First-principles data

Within optB86b-vdW on r2SCAN geometries, the La_Hf defect in hafnium boride HfB₂ (P6/mmm, hexagonal) (remark: not checked against measurements; may not be converged with the cell's size) is found to have a heat of solution of lanthanum (references: bulk La and bulk Hf) of 4.41 eV.
Within DFT (r2SCAN), Sn on W's site in WC (P-6m2) (rich limits set by the pure elements or spontaneous vacancies, ignoring other compounds) (remark: not checked against measurements) is found to have a solution energy of Sn under W-rich conditions, relative to bulk Sn of 5.91 eV and a solution energy of Sn under C-rich conditions, relative to bulk Sn of 5.45 eV.
The Mn_Si defect in molybdenum silicide MoSi₂ (I4/mmm, tetragonal) (chemical potentials bounded by the elemental phases or spontaneous vacancy formation, competing compounds not considered) was studied in PBEsol on r2SCAN geometries (remark: not checked against measurements; may not be converged with the cell's size), where its solution energy of Mn under Mo-rich conditions, relative to bulk Mn equals 1.18 eV and its solution energy of Mn under Si-rich conditions, relative to bulk Mn equals 2.08 eV.
The Sc_Nb defect in niobium carbide NbC (Fm3̄m, cubic) was studied in DFT (r2SCAN) (remark: not checked against measurements), where its heat of solution of scandium (references: bulk Sc and bulk Nb) equals -0.93 eV.
The Mg_Ta defect in tantalum nitride TaN (P6̄m2, hexagonal) was studied in RPBE on r2SCAN geometries (remark: not checked against measurements), where its heat of solution of magnesium (references: bulk Mg and bulk Ta) equals 2.22 eV.
Within RPBE on r2SCAN geometries, the Ga_C defect in hafnium carbide HfC (Fm3̄m, cubic) (chemical potentials bounded by the elemental phases or spontaneous vacancy formation, competing compounds not considered) (remark: not checked against measurements) is found to have a solution energy of Ga under Hf-rich conditions, relative to bulk Ga of 2.77 eV and a solution energy of Ga under C-rich conditions, relative to bulk Ga of 3.89 eV.
The Feᵢ defect in zirconium boride ZrB₂ (P6/mmm, hexagonal) was studied in PBEsol on r2SCAN geometries (remark: not checked against measurements; may not be converged with the cell's size; it pushes an atom of B off its site), where its heat of solution of Fe from bulk iron equals 7.14 eV.
Ga on Si's site in TaSi2 (P6222) (rich limits set by the pure elements or spontaneous vacancies, ignoring other compounds) was studied in optB86b-vdW on r2SCAN geometries (remark: not checked against measurements), where its solution energy of Ga under Ta-rich conditions, relative to bulk Ga equals -0.35 eV and its solution energy of Ga under Si-rich conditions, relative to bulk Ga equals 0.33 eV.
Within DFT (r2SCAN), interstitial P in Mo3Si (Pm-3n) (most stable site, P next to 1 Si and 3 Mo, host Si displaced off the lattice sites, P taken from P2 gas) (remark: not checked against measurements) is found to have an energy of solution ΔE_sol (ZPE not included) of 4.46 eV and a dissolution energy including zero-point vibrational energy of 4.51 eV.
Within RPBE on rescaled r2SCAN geometries, C bound to the Si vacancy in niobium silicide NbSi₂ (P6₂22, hexagonal) (3 Si around C, vacancy creation plus C insertion, diamond and elemental Si reservoirs) (remark: not checked against measurements) is found to have an energy of solution ΔE_sol (ZPE not included) of 3.39 eV.
Within DFT (r2SCAN), B trapped at a vacancy of C in ZrC (Fm-3m) (B next to 6 Zr, including the vacancy's formation, B taken from B2H6 with release of H2, removed C referred to the pure element) (remark: not checked against measurements) is found to have an energy of solution ΔE_sol (ZPE not included) of 1.41 eV and a dissolution energy including zero-point vibrational energy of 1.07 eV.
Within PBEsol on r2SCAN geometries, the Hf_Sc defect in ScAl intermetallic (Pm3̄m, cubic) (remark: not checked against measurements) is found to have a heat of solution of hafnium (references: bulk Hf and bulk Sc) of 0.49 eV.